First-principles data

monoclinic BaFeGe2 [C2/m, no. 12] | r2SCAN | mean atoms-in-molecules (AIM) charge on Ba: 1.22 e | mean atoms-in-molecules (AIM) charge on Fe: 0.22 e | mean atoms-in-molecules (AIM) charge on Ge: -0.72 e